DFT results

When the (114) surface of Mn2RhPb [I-4m2] is calculated with r²SCAN, the E_surf is 1.02 J/m^2.